Calculated properties

zinc-blende AlAs; HSE; formation energy: -0.61 eV/atom [expt.: formation enthalpy = -27.8 kcal/mol, or -0.603 eV/atom (298 K)]
Ir3Si (space group I4/mcm, no. 140); r²SCAN; width of the hyperbolic range of photon energy: 0.00 eV; chroma C*: 3; lightness L*: 80; redness a*: 3; yellowness b*: -2; least plasma energy over polarisations: 2.51 eV